DFT results

According to r2SCAN+rVV10, a surface Hf atom (bonded to 5 O, and to C of the adsorbate; 1.8 Å below the adsorbate-free surface's top heavy atom) beside intact adsorbed CF2 on hydroxylated monoclinic HfO2(-111), with 2.3 terminal OH and 2.3 bridging OH per nm² (coverage 0.76 per nm²) (remark: at best metastable, as a reacted form is lower; a bond of the surface opens) has a shortest bond length Hf-O of 2.01 Å, a longest bond length Hf-O of 2.26 Å and a bond length Hf-C (to the adsorbate) of 2.35 Å.